{"formula": "C12H14N10O", "sg": "#2", "xc": "r²SCAN+rVV10", "electrons per atom (filled shells, N 2p)": 3.9, "band centre from the valence band top (filled shells, N 2p) [eV]": -4.05}
{"formula": "Nb2PdSi2", "sg": "C2/m", "xc": "DFT (r2SCAN)", "elastic constant (C44) [GPa]": 119, "elastic constant (C55) [GPa]": 90.4, "elastic constant (C66) [GPa]": 104, "elastic constant (C15) [GPa]": 28.0, "elastic constant (C25) [GPa]": -2.9, "elastic constant (C35) [GPa]": -3.2}